Computed values

Calculations on the CsCrSe2(11-20) surface [R-3m, No. 166] (5.8 Å slab) with HISS yield a total magnetic moment per atom of 0.75 μB per atom.

With rVV10, we obtain for P substituting for S (site 4 of 4) in Ta2WVS8 [P-6m2] (1 in 24) a density of states within about 0.4 eV of the Fermi energy of 0.517 states/eV per atom and a maximum site-projected spin moment of 0.885 μ_B.

Calculations on the YPdAl(001) surface [Pnma, No. 62] (7.7 Å slab) with GGA-PBEsol yield a calculated E_gap of 0.00 eV.

Calculations on a neutral N-on-Cu antisite in Ca2CuN2 [I4/mmm] (25-atom cell, from the pure elements) with r²SCAN yield a defect formation energy of -0.72 eV.

With r²SCAN, we obtain for a neutral Mg vacancy in MgSe2 [R-3m] (24-atom cell, Se-rich) (remark: doubtful: the cell's symmetry or starting geometry may have kept it from a lower structure) a defect formation energy of 1.27 eV.

Calculations on Pt substituting for Fe in Ta4FeP [P4/mcc] (1 in 4) with MS-PBEl (remark: doubtful: it includes the strain energy of another functional's geometry) yield an energy of substitution of -0.94 eV.

Calculations on Cl on the F site (site 1 of 3) in a sheet of In3SeF7 (substitution level 1/21) with HISS yield a calculated largest gap near E_F of 5.147 eV and a calculated highest occupied to lowest unoccupied eigenvalue gap of 5.147 eV.

With r²SCAN, we obtain for NiCu2Al4 [I4/mmm, No. 139] a density of states within about 0.4 eV of the Fermi energy of 0.231 states/eV per atom.

Calculations on Bi2Ti2O7 [C2/m] with SevenNet-0 (machine-learned potential) yield a lowest zone-center optical phonon frequency (negative if imaginary) of 67.44 cm^-1.

Calculations on P on the O site (site 3 of 3) in NaCr3O8 [C2/m, No. 12] (substitution level 1/24) with r²SCAN yield a lattice constant a of 8.529 Å, a lattice parameter b of 5.535 Å, a c-axis lattice parameter of 7.037 Å, an average distance from the dopant atom to the nearest neighboring atom of 2.198 Å and an atomic volume change ΔΩ/Ω_0 of 5.943 %.

Calculations on Sr5Ga2Bi [I4/mcm, No. 140] with HSE yield an elastic modulus C33 of 29.79 GPa, an elastic modulus C44 of 19.52 GPa and a ν_H of 0.262.

Calculations on Sc2As [P4/nmm] with r²SCAN yield a density of states within about 0.4 eV of the Fermi energy of 0.710 states/eV per atom.

Calculations on a (11-20) surface slab of ordered Hg0.5Zn0.5S (approximately 8 Å thick, indexed in the ordered unit cell, with Te on the outermost S sites) with PBEsol+D3(BJ) yield a calculated lowest direct bandgap of 1.473 eV.

Calculations on a neutral Ni vacancy in ZrCo3Ni3Ge6 [P31m] (39-atom cell, from the pure elements) with HSE (remark: doubtful: it includes the strain energy of another functional's geometry) yield a defect formation energy of 1.03 eV.

Calculations on a neutral Ba monovacancy in Ba2Pd6SiAs [R-3m, No. 166] (supercell size: 30 atoms) with GGA-PBEsol yield an average outward relaxation of the first-neighbor shell around the defect of -0.057 Å and a largest host-atom relaxation distance of 0.459 Å.

Calculations on the Ti3RuPd4(110) surface [P4/mmm, No. 123] (9.0 Å slab) with r²SCAN yield a density of states within about 0.2 eV of the Fermi energy of 0.713 states/eV per atom.

Calculations on a neutral Hf-on-Sb antisite defect in HfTiSb [P4/nmm, No. 129] (supercell size: 24 atoms) with r²SCAN yield a density of states within about 0.4 eV of the Fermi energy of 0.753 states/eV per atom.

Calculations on a (110) surface slab of NbMo (~9 Å thick) with HSE yield a vacuum work function of 4.47 eV.

With HSE, we obtain for the Ba2Ag3In6(10-10) surface [P-62m, No. 189] (22.3 Å slab) a vacuum work function of 3.01 eV.

Calculations on Cd2HgS2Se [Cmc21, No. 36] with r²SCAN yield a lattice constant a of 12.69 Å, a lattice parameter b of 7.323 Å and a c-axis lattice parameter of 6.899 Å.

With r²SCAN, we obtain for a neutral Nb monovacancy (site 4 of 4) in Nb2MoAlC2 [P3m1, No. 156] (supercell size: 48 atoms) (remark: doubtful: the cells may differ in a second way, such as a distortion that only some of them made, so their differences needn't come from the stated change) a largest host-atom relaxation distance of 0.132 Å.

With DFT-LDA, we obtain for RuRhNi2Cu8 [I4/mmm, No. 139] a total magnetic moment per atom of 0.00 μB per atom.

Calculations on ZrMoTiSe3Te3 [Cm, No. 8] with r2SCAN+rVV10 yield a formation energy per atom of -0.83 eV/atom.

With r²SCAN, we obtain for the (110) surface of NbIr4Al5 [P4/mmm] (4.2 Å film) a nearest-neighbor distance averaged over all atoms of 2.555 Å, a z_max − z_min of the slab's atomic positions of 2.132 Å and a shortest nearest-neighbor distance of 2.500 Å.

With HISS, we obtain for the (010) surface of Mg2Zn2Se3Te [Cm] (6.3 Å film) a conduction band minimum below the vacuum level of 3.07 eV.

Calculations on the MgSc3In(001) surface [Cmcm, No. 63] (4.6 Å slab) with PET-OMat-S (machine-learned potential) yield a surface energy of 1.02 J m⁻².

With GGA-PBEsol, we obtain for ScPt2 [Fddd] a density of states within about 0.4 eV of the Fermi energy of 0.350 states/eV per atom.

Calculations on the (001) surface of Co4AgSe8 [F-43m] (14.9 Å film) with r²SCAN yield a nearest-neighbor distance averaged over all atoms of 2.346 Å, a z_max − z_min of the slab's atomic positions of 13.08 Å and a shortest nearest-neighbor distance of 2.231 Å.

With vdW-DF-C09, we obtain for Li on the Au site (site 1 of 3) in Sr2MgAu4In3 [C222, No. 21] (substitution level 1/12) a density of states within about 0.4 eV of the Fermi energy of 0.499 states/eV per atom.

With PBEsol+DMFT, we obtain for the LaNiO6I(11-20) surface [P312, No. 149] (5.2 Å slab) a calculated E_gap of 0.00 eV.

Calculations on GaAl3PSb3 [R3m, No. 160] with GGA-PBEsol yield a density of states within about 0.4 eV of the Fermi energy of 0.063 states/eV per atom.

With r²SCAN, we obtain for Cd on the Au site in Ni2AuSn4 [R-3m, No. 166] (substitution level 1/4) a lattice constant a of 4.259 Å, a c-axis lattice parameter of 26.63 Å, an average distance from the dopant site to its 8 nearest neighbors of 2.884 Å and an atomic volume change ΔΩ/Ω_0 of 1.157 %.